DFT results

## CaSi2Sn2Zr [Imm2]
PET-MAD-S 1.6 (machine-learned potential) results
remark: doubtful: it relaxed to a cell whose proportions differ from the given one's by over 8%
shear modulus (Hill average): 13.58 GPa
Young's modulus (Hill average): 37.97 GPa

## ZrVSi2 [Pmn21]
PET-OMat-S (machine-learned potential) results
shear modulus (Hill average): 93.33 GPa
Young's modulus (Hill average): 232.2 GPa